Calculated properties

With harmonic transition-state theory on RPBE//rev-vdW-DF2, we obtain for the NbSi2(10-12) surface reaction of H2O* with O* to yield 2 OH* (terminating layer Si) (remark: the surface itself rearranges) a log10 of the site-normalized forward rate constant in s⁻¹ at unit coverages, 200 °C of 10.0, a log10 of the site-normalized forward rate constant in s⁻¹ at unit coverages, 300 °C of 10.1 and a log10 of the site-normalized forward rate constant in s⁻¹ at unit coverages, 400 °C of 10.3. Calculations on the reaction Ru(cymene)(tmm)* + O* → Ru(CH2C(CH)CH2)(cymene)* + OH* on Ru(0001) (cymene: p-cymene, tmm: trimethylenemethane) with harmonic transition-state theory on RPBE//rev-vdW-DF2 yield a log10 of the site-normalized forward rate constant in s⁻¹ at unit coverages, 200 °C of 8.8, a log10 of the site-normalized forward rate constant in s⁻¹ at unit coverages, 300 °C of 9.6, a log10 of the site-normalized forward rate constant in s⁻¹ at unit coverages, 400 °C of 10.1 and a base-10 logarithm of the per-site reverse rate constant in s⁻¹ at 300 °C and unit coverages of -10.0. With harmonic transition-state theory on RPBE//rev-vdW-DF2, we obtain for the reaction HCHO* → CH2* + O* on Cu(111) (remark: the reactant is unbound in this method, so this means little) a log10 of the rate constant of the forward reaction in s⁻¹ at 200 °C of -1.4, a log10 of the rate constant of the forward reaction in s⁻¹ at 300 °C of 1.0 and a log10 of the rate constant of the forward reaction in s⁻¹ at 400 °C of 2.8. Calculations on BF2* dissociation to BF* + F* at the (211) surface of rhodium with harmonic transition-state theory on r2SCAN+rVV10//rev-vdW-DF2 (remark: the same calculation in rev-vdW-DF2 missed its lab check on barriers; the slab's lower magnetic state isn't used) yield a log10 of the rate constant of the forward reaction in s⁻¹ at 200 °C of 4.2, a log10 of the rate constant of the forward reaction in s⁻¹ at 300 °C of 5.7, a log10 of the rate constant of the forward reaction in s⁻¹ at 400 °C of 6.7 and a base-10 logarithm of the per-site reverse rate constant in s⁻¹ at 300 °C and unit coverages of 4.1. Calculations on the elementary step C2H6* → C2H5* + H* at the Si/Ti-terminated (0001) surface of Ti5Si3 with harmonic transition-state theory on RPBE//rev-vdW-DF2 (remark: the program warned about an electronic state; its magnetic state may differ from rev-vdW-DF2's; the reactant is unbound in this method, so this means little) yield a log10 of the rate constant of the forward reaction in s⁻¹ at 200 °C of 4.5, a log10 of the rate constant of the forward reaction in s⁻¹ at 300 °C of 5.7 and a log10 of the rate constant of the forward reaction in s⁻¹ at 400 °C of 6.6. With harmonic transition-state theory on optB88-vdW//rev-vdW-DF2, we obtain for *MoOCl4 → *MoOCl3 + *Cl on Mo(110) predosed with silicon to 10.7 atoms nm⁻² (surface cell area 1.12 nm²) (remark: the same calculation in rev-vdW-DF2 missed its lab check on clean surfaces' barriers; the surface itself rearranges; an adsorbed state may be short-lived; it may split as it lands; a ligand has nearly left the adsorbed molecule; may be too fast, as any rise to the separated fragments isn't counted) a log10 of the rate constant of the forward reaction in s⁻¹ at 200 °C of 9.0, a log10 of the rate constant of the forward reaction in s⁻¹ at 300 °C of 9.5 and a log10 of the rate constant of the forward reaction in s⁻¹ at 400 °C of 9.9. Calculations on MoF6* → MoF5* + F* on the Si-terminated (10-11) surface of hexagonal MoSi2 with harmonic transition-state theory on r2SCAN+rVV10//rev-vdW-DF2 (remark: the same calculation in rev-vdW-DF2 missed its lab check on barriers; the surface itself rearranges) yield a log10 of the rate constant of the forward reaction in s⁻¹ at 200 °C of 3.9, a log10 of the rate constant of the forward reaction in s⁻¹ at 300 °C of 5.2, a log10 of the rate constant of the forward reaction in s⁻¹ at 400 °C of 6.2, a base-10 logarithm of the per-site reverse rate constant in s⁻¹ at 300 °C and unit coverages of -1.5 and a log10 of the reactive sticking probability at 300 °C of 0.0. With harmonic transition-state theory on optB88-vdW//rev-vdW-DF2, we obtain for the reaction O2* → 2 O* on Ir(111) precovered with 9.7 O per nm² (1.03 nm² cell) (remark: the same calculation in rev-vdW-DF2 missed its lab check on clean surfaces' barriers; the layer rearranges into a higher form than its reference, and a lower one may exist; the barrier may be too high, as the path starts above the reactants' lowest state; the search may have missed a lower arrangement of the layer) a log10 of the rate constant of the forward reaction in s⁻¹ at 200 °C of 9.3, a log10 of the rate constant of the forward reaction in s⁻¹ at 300 °C of 9.9 and a log10 of the rate constant of the forward reaction in s⁻¹ at 400 °C of 10.4. With harmonic transition-state theory on RPBE//rev-vdW-DF2, we obtain for SiH3N(CH3)2(a) → N(CH3)2(a) + SiH3(a) at the Si-terminated WSi2(112) surface, tetragonal polymorph a log10 of the rate constant of the forward reaction in s⁻¹ at 200 °C of 6.1, a log10 of the rate constant of the forward reaction in s⁻¹ at 300 °C of 7.2, a log10 of the rate constant of the forward reaction in s⁻¹ at 400 °C of 8.0, a base-10 logarithm of the per-site reverse rate constant in s⁻¹ at 300 °C and unit coverages of -3.9 and a log10 of the reactive sticking probability at 300 °C of -9.5. Calculations on AlH3(N(CH3)3)* → AlH3* + N(CH3)3* on Al/Ir-terminated IrAl(110) with harmonic transition-state theory on rev-vdW-DF2 (remark: this method missed its lab check on barriers; it probably has a faster way to split) yield a log10 of the rate constant of the forward reaction in s⁻¹ at 200 °C of 4.6, a log10 of the rate constant of the forward reaction in s⁻¹ at 300 °C of 6.2, a log10 of the rate constant of the forward reaction in s⁻¹ at 400 °C of 7.3 and a log10 of the reactive sticking probability at 300 °C of 0.0. With harmonic transition-state theory on r2SCAN+rVV10//rev-vdW-DF2, we obtain for the reaction SiH4* → SiH3* + H* on Si-terminated CoSi2(111) precovered with 3.6 CO per nm² (surface cell area 1.12 nm²) (remark: the same calculation in rev-vdW-DF2 missed its lab check on clean surfaces' barriers) a log10 of the rate constant of the forward reaction in s⁻¹ at 200 °C of 5.9, a log10 of the rate constant of the forward reaction in s⁻¹ at 300 °C of 6.9, a log10 of the rate constant of the forward reaction in s⁻¹ at 400 °C of 7.6, a base-10 logarithm of the per-site reverse rate constant in s⁻¹ at 300 °C and unit coverages of 2.7 and a log10 of the probability of reaction per impinging gas molecule at 300 °C, provided the layer does not block it of -4.9. Calculations on the reaction Al(C2H5)3* + CuCl* → Al(C2H5)3Cl* + Cu* on the Al-terminated θ-CuAl2(001) surface with harmonic transition-state theory on RPBE//rev-vdW-DF2 (remark: further bonds break past the saddle) yield a log10 of the site-normalized forward rate constant in s⁻¹ at unit coverages, 200 °C of 5.3, a log10 of the site-normalized forward rate constant in s⁻¹ at unit coverages, 300 °C of 6.5 and a log10 of the site-normalized forward rate constant in s⁻¹ at unit coverages, 400 °C of 7.2. With harmonic transition-state theory on rev-vdW-DF2, we obtain for the reaction (EtCp)* → cyclo[C(CHCH3)CHCHCHCH]* + H* on Al/Co-terminated CoAl(110) (remark: this method missed its lab check on barriers) a log10 of the rate constant of the forward reaction in s⁻¹ at 200 °C of 11.1, a log10 of the rate constant of the forward reaction in s⁻¹ at 300 °C of 11.3, a log10 of the rate constant of the forward reaction in s⁻¹ at 400 °C of 11.5 and a base-10 logarithm of the per-site reverse rate constant in s⁻¹ at 300 °C and unit coverages of 6.5. With harmonic transition-state theory on r2SCAN+rVV10//rev-vdW-DF2, we obtain for the reaction CH3CNCH3* → CH3NCCH2* + H* on Al/Sc-terminated Al3Sc(111) (remark: the same calculation in rev-vdW-DF2 missed its lab check on barriers) a log10 of the rate constant of the forward reaction in s⁻¹ at 200 °C of 4.6, a log10 of the rate constant of the forward reaction in s⁻¹ at 300 °C of 6.0, a log10 of the rate constant of the forward reaction in s⁻¹ at 400 °C of 7.0 and a base-10 logarithm of the per-site reverse rate constant in s⁻¹ at 300 °C and unit coverages of 5.4. Calculations on HCOOH* dissociation to CHOH* + O* at the (110) surface of tungsten with harmonic transition-state theory on rev-vdW-DF2 (remark: this method missed its lab check on barriers) yield a log10 of the rate constant of the forward reaction in s⁻¹ at 200 °C of 9.8, a log10 of the rate constant of the forward reaction in s⁻¹ at 300 °C of 10.4, a log10 of the rate constant of the forward reaction in s⁻¹ at 400 °C of 10.8, a base-10 logarithm of the per-site reverse rate constant in s⁻¹ at 300 °C and unit coverages of -1.7 and a log10 of the reactive sticking probability at 300 °C of 0.0. Calculations on the reaction Si3H8* + F* → SiH3SiH2SiH2* + HF* on Si-terminated MnP-type RhSi(011) (axes b < a < c) with harmonic transition-state theory on optB88-vdW//rev-vdW-DF2 (remark: the same calculation in rev-vdW-DF2 missed its lab check on barriers; only an estimate, as no saddle converged) yield a log10 of the site-normalized forward rate constant in s⁻¹ at unit coverages, 200 °C of -2.3, a log10 of the site-normalized forward rate constant in s⁻¹ at unit coverages, 300 °C of 0.6, a log10 of the site-normalized forward rate constant in s⁻¹ at unit coverages, 400 °C of 2.5 and a base-10 logarithm of the per-site reverse rate constant in s⁻¹ at 300 °C and unit coverages of 4.3.